Relaxed structures from a DFT study of S on Sb's site at the Ga core of the 30° Shockley partial in GaSb (F-43m)

They can include metastable forms and reference structures, such as a clean host or a free molecule. Learned potentials proposed many of the starting structures, and made any amorphous part.

The defect in the perfect supercell (Ga288SSb287, net moment 0.5 μB), relaxed in r2SCAN:
576
Lattice="22.5373 -21.2484 0 22.5373 21.2484 0 0 0 17.3492" pbc="T T T"
Sb 22.539 -18.594 -0.001
Ga 25.043 -17.708 -0.001
Sb 17.53 -15.052 -0.001
Ga 20.034 -14.166 -0.001
Sb 12.522 -11.51 -0.001
Sb 20.034 -11.51 -0.002
Ga 15.026 -10.623 -0.001
Ga 30.044 -10.635 0.003
Sb 15.027 -7.968 -0.001
Ga 10.017 -7.084 0
Ga 17.531 -7.081 -0.001
Sb 10.017 -4.428 -0.001
Sb 40.063 -4.428 -0.001
Ga 5.009 -3.542 0
Ga 12.521 -3.542 -0.001
Ga 35.067 -3.533 0.003
Sb 5.009 -0.886 -0.001
Sb 12.521 -0.885 -0.002
Sb 42.57 -0.887 -0.001
Ga 0.001 -0.001 -0.001
Ga 7.513 0.001 -0.001
Ga 22.537 0 -0.001
Ga 30.051 -0.003 -0.001
Sb 22.538 2.655 0
Ga 17.529 3.541 -0.001
Ga 25.042 3.54 -0.001
Ga 32.555 3.541 -0.001
Ga 40.068 3.541 -0.001
Sb 17.53 6.197 0.001
Sb 25.043 6.196 0
Sb 32.555 6.196 -0.001
Ga 20.035 7.082 0.001
Ga 27.547 7.079 0
Ga 35.059 7.083 -0.001
Sb 20.034 9.737 0.001
Sb 27.547 9.735 0
Ga 15.034 10.618 0.005
Ga 22.538 10.624 0
Ga 30.05 10.622 0
Sb 22.532 13.279 -0.001
Sb 30.049 13.278 0
Ga 25.039 14.165 0
Sb 25.041 16.82 -0.001
Ga 20.034 17.707 -0.002
Sb 33.825 -7.982 2.131
Ga 21.287 -17.706 2.168
Sb 21.287 -15.05 2.167
Sb 28.797 -15.054 2.167
Ga 16.278 -14.165 2.168
Ga 23.791 -14.166 2.166
Sb 16.279 -11.509 2.167
Sb 23.792 -11.51 2.165
Sb 31.302 -11.514 2.168
Ga 11.269 -10.625 2.168
Ga 18.782 -10.623 2.168
Ga 26.295 -10.625 2.166
Sb 11.269 -7.969 2.168
Sb 18.785 -7.966 2.167
Sb 26.321 -7.97 2.151
Ga 13.773 -7.083 2.169
Ga 21.289 -7.082 2.167
Ga 28.835 -7.082 2.152
Ga 36.319 -7.078 2.177
Sb 6.26 -4.428 2.168
Sb 13.773 -4.426 2.167
Sb 21.287 -4.426 2.166
Sb 28.803 -4.431 2.159
Sb 36.315 -4.425 2.169
Ga 31.313 -3.577 2.153
Ga 8.764 -3.542 2.168
Ga 16.276 -3.539 2.167
Ga 23.79 -3.541 2.166
Ga 38.819 -3.537 2.17
Sb 1.252 -0.887 2.167
Sb 8.765 -0.885 2.167
Sb 16.276 -0.882 2.166
Sb 23.79 -0.886 2.167
Sb 31.313 -0.911 2.152
Sb 38.816 -0.883 2.167
Ga 3.756 -0.002 2.168
Ga 11.268 0.001 2.167
Ga 18.78 0.001 2.167
Ga 26.294 -0.001 2.167
Ga 33.807 -0.001 2.167
Ga 41.321 0.002 2.168
Sb 3.756 2.654 2.167
Sb 11.269 2.658 2.166
Sb 18.781 2.656 2.168
Sb 26.295 2.654 2.167
Sb 33.808 2.654 2.166
Sb 41.32 2.657 2.167
Ga 6.26 3.538 2.168
Ga 21.285 3.541 2.169
Ga 28.8 3.537 2.168
Ga 36.312 3.541 2.167
Ga 13.767 3.557 2.161
Sb 13.765 6.22 2.156
Sb 21.285 6.197 2.17
Sb 28.799 6.193 2.168
Sb 36.312 6.196 2.167
Ga 8.762 7.078 2.17
Ga 16.276 7.081 2.169
Ga 23.79 7.082 2.169
Ga 31.302 7.081 2.168
Sb 16.28 9.736 2.173
Sb 23.789 9.737 2.169
Sb 31.302 9.737 2.168
Ga 11.268 10.615 2.176
Ga 18.782 10.625 2.169
Ga 26.294 10.622 2.169
Sb 18.758 13.28 2.156
Sb 26.291 13.278 2.168
Ga 21.27 14.165 2.163
Ga 28.796 14.164 2.168
Sb 21.283 16.82 2.167
Ga 23.789 17.706 2.168
Sb 22.538 -18.593 4.336
Ga 25.042 -17.709 4.337
Sb 25.041 -15.053 4.335
Sb 17.531 -15.05 4.336
Ga 20.035 -14.164 4.336
Ga 27.544 -14.169 4.336
Sb 12.522 -11.511 4.337
Sb 20.036 -11.508 4.335
Sb 27.546 -11.513 4.334
Ga 15.026 -10.624 4.337
Ga 22.54 -10.623 4.334
Ga 30.048 -10.629 4.337
Sb 15.028 -7.968 4.337
Sb 22.553 -7.968 4.33
Sb 30.056 -7.974 4.332
Ga 10.015 -7.084 4.337
Ga 17.532 -7.08 4.337
Ga 25.061 -7.084 4.325
Ga 32.553 -7.082 4.317
Sb 10.017 -4.427 4.337
Sb 17.529 -4.424 4.336
Sb 25.047 -4.43 4.332
Sb 32.562 -4.431 4.333
Sb 40.068 -4.426 4.337
Ga 5.008 -3.543 4.337
Ga 12.52 -3.54 4.336
Ga 20.034 -3.54 4.335
Ga 27.55 -3.544 4.333
Ga 35.063 -3.538 4.338
Sb 5.008 -0.888 4.337
Sb 12.521 -0.884 4.335
Sb 20.033 -0.885 4.335
Sb 27.551 -0.89 4.332
Sb 35.061 -0.884 4.335
Sb 42.572 -0.885 4.336
Ga 0.002 0 4.337
Ga 7.512 -0.002 4.337
Ga 15.022 0.007 4.334
Ga 22.537 0 4.337
Ga 30.058 -0.018 4.326
Ga 37.565 0.003 4.337
Sb 30.055 2.641 4.331
Sb 7.512 2.654 4.336
Sb 15.021 2.665 4.331
Sb 22.538 2.655 4.337
Sb 37.565 2.657 4.336
Ga 10.015 3.539 4.336
Ga 17.528 3.542 4.337
Ga 25.042 3.54 4.337
Ga 32.555 3.539 4.335
Ga 40.069 3.543 4.337
Sb 10.016 6.195 4.337
Sb 17.528 6.198 4.337
Sb 25.042 6.195 4.337
Sb 32.555 6.195 4.336
Ga 12.518 7.082 4.337
Ga 20.032 7.084 4.338
Ga 27.547 7.079 4.338
Ga 35.059 7.082 4.336
Sb 12.523 9.737 4.341
Sb 20.033 9.739 4.338
Sb 27.546 9.735 4.337
Ga 15.026 10.624 4.339
Ga 22.537 10.624 4.337
Ga 30.049 10.623 4.337
Sb 15.026 13.279 4.342
Sb 22.528 13.279 4.332
Sb 30.047 13.279 4.338
Ga 17.529 14.168 4.337
Ga 25.035 14.164 4.335
Sb 25.041 16.819 4.336
Ga 20.035 17.709 4.337
Ga 21.287 -17.707 6.506
Sb 21.286 -15.051 6.505
Sb 28.796 -15.054 6.504
Ga 16.279 -14.164 6.505
Ga 23.79 -14.166 6.505
Sb 16.279 -11.509 6.505
Sb 23.791 -11.511 6.503
Sb 31.302 -11.513 6.504
Ga 11.269 -10.624 6.506
Ga 18.783 -10.622 6.504
Ga 26.294 -10.626 6.503
Ga 33.803 -10.623 6.506
Sb 11.269 -7.968 6.505
Sb 18.791 -7.967 6.503
Sb 26.301 -7.97 6.502
Sb 33.807 -7.969 6.507
Ga 13.774 -7.081 6.505
Ga 21.299 -7.083 6.502
Ga 28.802 -7.082 6.503
Ga 36.308 -7.08 6.507
Sb 6.259 -4.429 6.506
Sb 13.774 -4.425 6.504
Sb 21.29 -4.428 6.502
Sb 28.801 -4.429 6.503
Sb 36.314 -4.426 6.504
Ga 8.764 -3.543 6.506
Ga 16.276 -3.535 6.505
Ga 23.794 -3.544 6.503
Ga 31.302 -3.546 6.504
Ga 38.817 -3.538 6.505
Sb 1.253 -0.887 6.505
Sb 8.764 -0.887 6.505
Sb 16.275 -0.877 6.504
Sb 23.793 -0.888 6.503
Sb 31.306 -0.892 6.503
Sb 38.817 -0.883 6.504
Ga 3.756 -0.002 6.506
Ga 11.268 -0.001 6.505
Ga 18.78 0.001 6.505
Ga 26.297 -0.004 6.503
Ga 33.808 0 6.504
Ga 41.321 0.002 6.505
Sb 3.756 2.654 6.505
Sb 11.268 2.656 6.504
Sb 18.78 2.657 6.505
Sb 26.297 2.651 6.503
Sb 33.808 2.655 6.504
Sb 41.32 2.657 6.505
Ga 6.259 3.538 6.505
Ga 13.771 3.543 6.505
Ga 21.285 3.542 6.506
Ga 28.803 3.528 6.504
Ga 36.312 3.543 6.505
Sb 13.771 6.199 6.505
Sb 21.284 6.198 6.506
Sb 28.802 6.187 6.503
Sb 36.312 6.198 6.505
Ga 8.762 7.079 6.504
Ga 16.276 7.082 6.507
Ga 23.789 7.082 6.506
Ga 31.303 7.081 6.505
Sb 16.278 9.738 6.507
Sb 23.789 9.738 6.506
Sb 31.303 9.737 6.505
Ga 18.782 10.625 6.507
Ga 26.293 10.622 6.506
Sb 18.779 13.281 6.506
Sb 26.286 13.277 6.506
Ga 21.284 14.165 6.506
Ga 28.792 14.164 6.507
Sb 21.285 16.821 6.505
Ga 23.79 17.706 6.506
Sb 22.538 -18.594 8.674
Ga 25.041 -17.709 8.674
Sb 17.531 -15.05 8.674
Sb 25.041 -15.053 8.673
Ga 20.035 -14.165 8.674
Ga 27.544 -14.169 8.672
Sb 12.523 -11.51 8.674
Sb 20.035 -11.509 8.673
Sb 27.545 -11.514 8.671
Ga 15.027 -10.623 8.674
Ga 22.539 -10.624 8.672
Ga 30.047 -10.628 8.671
Sb 15.029 -7.967 8.672
Sb 22.55 -7.969 8.674
Sb 30.055 -7.973 8.674
Ga 10.016 -7.083 8.674
Ga 17.534 -7.081 8.671
Ga 25.058 -7.084 8.679
Ga 32.551 -7.081 8.694
Sb 10.017 -4.427 8.674
Sb 17.531 -4.424 8.671
Sb 25.046 -4.429 8.673
Sb 32.56 -4.43 8.675
Sb 40.067 -4.426 8.673
Ga 5.007 -3.544 8.675
Ga 12.521 -3.54 8.674
Ga 20.035 -3.541 8.671
Ga 27.548 -3.543 8.673
Ga 35.061 -3.537 8.671
Sb 5.007 -0.888 8.675
Sb 12.521 -0.883 8.674
Sb 20.035 -0.886 8.671
Sb 27.55 -0.889 8.673
Sb 35.061 -0.884 8.672
Sb 42.572 -0.885 8.673
Ga 0.001 -0.001 8.674
Ga 7.511 -0.002 8.674
Ga 15.022 0.009 8.676
Ga 22.539 -0.001 8.671
Ga 30.057 -0.016 8.68
Ga 37.565 0.003 8.672
Sb 30.056 2.644 8.675
Sb 7.511 2.654 8.673
Sb 15.021 2.667 8.679
Sb 22.539 2.654 8.672
Sb 37.564 2.658 8.673
Ga 10.015 3.54 8.673
Ga 17.528 3.542 8.675
Ga 25.044 3.539 8.672
Ga 32.555 3.54 8.673
Ga 40.068 3.543 8.674
Sb 10.015 6.196 8.672
Sb 17.527 6.198 8.676
Sb 25.044 6.195 8.673
Sb 32.556 6.196 8.673
Ga 12.518 7.083 8.675
Ga 20.032 7.083 8.676
Ga 27.549 7.077 8.672
Ga 35.059 7.083 8.674
Sb 12.521 9.738 8.671
Sb 20.032 9.739 8.676
Sb 27.547 9.734 8.673
Ga 15.024 10.624 8.675
Ga 22.536 10.624 8.675
Ga 30.05 10.623 8.674
Sb 15.025 13.279 8.671
Sb 22.525 13.279 8.68
Sb 30.049 13.278 8.674
Ga 17.528 14.168 8.675
Ga 25.033 14.163 8.677
Sb 25.039 16.819 8.675
Ga 20.034 17.708 8.674
Ga 21.287 -17.707 10.843
Sb 21.287 -15.051 10.842
Sb 28.796 -15.054 10.84
Ga 16.279 -14.165 10.843
Ga 23.79 -14.166 10.842
Sb 16.279 -11.509 10.842
Sb 23.791 -11.511 10.84
Sb 31.3 -11.512 10.839
Ga 11.27 -10.624 10.842
Ga 18.783 -10.623 10.842
Ga 26.293 -10.625 10.839
Sb 11.27 -7.968 10.842
Sb 18.785 -7.967 10.84
Ga 13.775 -7.082 10.841
Ga 21.29 -7.083 10.839
Ga 36.313 -7.078 10.834
Sb 6.26 -4.428 10.843
Sb 13.774 -4.426 10.841
Sb 21.288 -4.428 10.839
Sb 28.802 -4.43 10.844
Sb 36.312 -4.424 10.839
Ga 8.764 -3.541 10.843
Ga 16.278 -3.539 10.84
Ga 23.79 -3.541 10.84
Ga 38.816 -3.537 10.84
Sb 1.251 -0.888 10.844
Sb 8.765 -0.884 10.843
Sb 16.277 -0.882 10.841
Sb 23.791 -0.887 10.841
Sb 38.816 -0.883 10.84
Ga 3.755 -0.002 10.844
Ga 11.268 0.003 10.843
Ga 18.782 0 10.841
Ga 26.294 -0.001 10.841
Ga 33.807 0 10.84
Ga 41.321 0.001 10.842
Sb 3.756 2.653 10.843
Sb 11.268 2.661 10.843
Sb 18.782 2.656 10.841
Sb 26.296 2.654 10.841
Sb 33.808 2.655 10.841
Sb 41.32 2.656 10.842
Ga 6.259 3.538 10.842
Ga 21.286 3.54 10.842
Ga 28.8 3.537 10.84
Ga 36.312 3.541 10.843
Sb 21.286 6.196 10.842
Sb 28.801 6.193 10.841
Sb 36.312 6.197 10.842
Ga 8.761 7.08 10.839
Ga 16.275 7.083 10.846
Ga 23.791 7.081 10.842
Ga 31.303 7.082 10.842
Sb 16.278 9.738 10.841
Sb 23.79 9.736 10.842
Sb 31.304 9.738 10.842
Ga 11.265 10.62 10.834
Ga 18.781 10.625 10.846
Ga 26.294 10.621 10.842
Sb 26.291 13.277 10.842
Ga 28.796 14.164 10.843
Sb 21.281 16.819 10.844
Ga 23.787 17.704 10.844
Sb 26.319 -7.971 10.85
Sb 33.819 -7.978 10.879
Ga 28.831 -7.081 10.854
Ga 31.311 -3.574 10.855
Sb 31.313 -0.909 10.852
Ga 13.767 3.56 10.85
Sb 13.763 6.223 10.858
Sb 18.754 13.28 10.858
Ga 21.267 14.164 10.852
Sb 22.537 -18.595 13.012
Ga 25.041 -17.709 13.012
Sb 17.531 -15.051 13.011
Sb 25.042 -15.054 13.011
Ga 20.034 -14.166 13.011
Ga 27.545 -14.169 13.01
Sb 12.522 -11.51 13.011
Sb 20.035 -11.51 13.01
Sb 27.541 -11.515 13.008
Ga 15.026 -10.623 13.011
Ga 22.538 -10.625 13.009
Ga 30.041 -10.632 13.004
Sb 15.027 -7.968 13.01
Sb 22.542 -7.969 13.008
Sb 30.084 -7.982 13.042
Ga 10.017 -7.083 13.011
Ga 17.531 -7.081 13.009
Ga 25.045 -7.083 13.006
Sb 32.578 -4.455 13.043
Sb 10.017 -4.427 13.011
Sb 17.53 -4.425 13.009
Sb 25.042 -4.428 13.009
Sb 40.059 -4.428 13.011
Ga 5.009 -3.542 13.012
Ga 12.521 -3.541 13.01
Ga 20.034 -3.541 13.008
Ga 27.543 -3.54 13.008
Ga 35.063 -3.531 13.004
Sb 5.009 -0.885 13.012
Sb 12.521 -0.884 13.01
Sb 20.034 -0.885 13.009
Sb 27.547 -0.886 13.009
Sb 35.061 -0.88 13.008
Sb 42.568 -0.888 13.012
Ga -0.001 -0.002 13.013
Ga 7.513 0.001 13.012
Ga 15.024 0.004 13.01
Ga 22.538 -0.001 13.009
Ga 30.051 -0.003 13.007
Ga 37.566 0.001 13.01
Sb 7.514 2.659 13.011
Sb 15.024 2.662 13.011
Sb 22.538 2.655 13.01
Sb 30.053 2.651 13.009
Sb 37.565 2.656 13.011
Ga 10.017 3.544 13.012
Ga 17.53 3.541 13.011
Ga 25.042 3.54 13.01
Ga 32.555 3.541 13.009
Ga 40.068 3.541 13.012
Sb 10.015 6.204 13.01
Sb 17.531 6.198 13.012
Sb 25.043 6.195 13.011
Sb 32.556 6.196 13.01
Ga 12.505 7.113 13.035
Ga 20.036 7.081 13.012
Ga 27.547 7.08 13.01
Ga 35.059 7.083 13.011
Sb 20.034 9.737 13.012
Sb 27.547 9.736 13.01
Sb 12.513 9.79 13.023
Ga 15.031 10.62 13.011
Ga 22.539 10.622 13.012
Ga 30.051 10.623 13.011
Sb 14.973 13.27 13.023
Sb 22.533 13.278 13.012
Sb 30.049 13.279 13.011
Ga 17.496 14.17 13.036
Ga 25.039 14.164 13.012
Sb 25.041 16.82 13.011
Ga 20.031 17.705 13.013
Ga 32.609 -7.122 13.106
Ga 21.282 -17.712 15.181
Sb 21.284 -15.055 15.179
Sb 28.813 -15.031 15.177
Ga 16.278 -14.165 15.18
Ga 23.789 -14.169 15.179
Sb 16.279 -11.509 15.179
Sb 23.789 -11.513 15.178
Sb 31.315 -11.462 15.176
Ga 11.27 -10.624 15.18
Ga 18.782 -10.623 15.179
Ga 26.291 -10.627 15.177
Ga 33.804 -10.502 15.184
Sb 11.27 -7.968 15.18
Sb 18.784 -7.967 15.178
Sb 26.292 -7.972 15.177
S 33.805 -7.967 15.186
Ga 13.774 -7.082 15.179
Ga 21.288 -7.082 15.177
Ga 28.789 -7.08 15.174
Ga 36.195 -7.122 15.184
Sb 36.27 -4.455 15.177
Sb 6.26 -4.428 15.18
Sb 13.774 -4.426 15.179
Sb 21.286 -4.427 15.177
Sb 28.797 -4.427 15.177
Ga 38.798 -3.572 15.181
Ga 8.764 -3.542 15.18
Ga 16.277 -3.539 15.178
Ga 23.789 -3.541 15.177
Ga 31.296 -3.535 15.175
Sb 1.255 -0.884 15.18
Sb 8.765 -0.886 15.18
Sb 16.277 -0.882 15.178
Sb 23.79 -0.886 15.178
Sb 31.305 -0.883 15.177
Sb 38.801 -0.907 15.178
Ga 3.76 0.005 15.181
Ga 11.268 -0.001 15.179
Ga 18.781 0 15.178
Ga 26.293 0 15.178
Ga 33.808 0.002 15.178
Ga 41.309 -0.012 15.181
Sb 41.315 2.647 15.179
Sb 3.763 2.663 15.179
Sb 11.269 2.657 15.179
Sb 18.782 2.656 15.18
Sb 26.294 2.655 15.179
Sb 33.808 2.657 15.178
Ga 13.77 3.545 15.179
Ga 21.286 3.54 15.18
Ga 28.799 3.538 15.178
Ga 36.312 3.542 15.179
Ga 6.268 3.555 15.18
Sb 13.773 6.206 15.18
Sb 21.287 6.196 15.181
Sb 28.8 6.194 15.179
Sb 36.312 6.197 15.179
Ga 8.787 7.109 15.18
Ga 16.28 7.082 15.181
Ga 23.791 7.081 15.181
Ga 31.303 7.082 15.179
Sb 16.279 9.738 15.181
Sb 23.79 9.737 15.181
Sb 31.303 9.737 15.18
Ga 18.784 10.622 15.182
Ga 26.295 10.621 15.18
Sb 18.774 13.278 15.181
Sb 26.292 13.277 15.18
Ga 21.282 14.167 15.18
Ga 28.797 14.164 15.181
Sb 21.285 16.822 15.179
Ga 23.791 17.709 15.18
Sb 25.044 -15.053 17.347
Ga 27.547 -14.169 17.347
Sb 27.543 -11.514 17.346
Ga 22.538 -10.624 17.347
Sb 22.541 -7.969 17.346
Sb 30.085 -7.983 17.308
Ga 25.044 -7.083 17.347
Ga 32.604 -7.118 17.272
Sb 32.58 -4.455 17.309
Sb 17.53 -4.425 17.347
Sb 25.042 -4.428 17.346
Ga 20.034 -3.54 17.347
Ga 27.543 -3.54 17.346
Sb 20.033 -0.885 17.347
Sb 27.547 -0.886 17.346
Sb 35.061 -0.882 17.346
Ga 15.023 0.003 17.347
Ga 37.566 0 17.347
Sb 7.513 2.658 17.347
Sb 15.023 2.661 17.347
Sb 30.052 2.652 17.347
Sb 37.564 2.655 17.347
Ga 10.017 3.542 17.347
Sb 10.016 6.202 17.347
Ga 12.507 7.11 17.329
Sb 12.516 9.787 17.337
Sb 14.979 13.268 17.338
Ga 17.5 14.17 17.33
